Simulation summary

PET-OMAD-S (machine-learned potential) gives TiNb3Al6Pt6 [Pmm2] an E_form of -0.62 eV/atom.
HSE06 gives yttrium scandium selenide (Y4ScSe4) [I4/m] (remark: doubtful: it includes the strain energy of another functional's geometry) an E_form of -1.69 eV/atom.
rev-vdW-DF2 predicts that S2 Se2 Sn1 V1 [P2/m] has an E_form of -0.56 eV/atom.
PET-OMAD-S+D3(BJ) (machine-learned potential) predicts that Al2 Br4 I2 Sn1 [P1] has an E_form of -0.99 eV/atom.